Calculated properties

According to PET-OMat-S (machine-learned potential), LaZnRhGe2 [I-4m2, no. 119] (remark: without LO-TO splitting) has a highest Γ-point phonon frequency of 205 1/cm.
At the SCAN level, NaLiMn3Te4 [Cm] (remark: doubtful: it includes the strain energy of another functional's geometry) shows a mixing energy relative to Na2Mn3Te4 and Li2Mn3Te4 in the Cm structure of -10.12 meV per atom.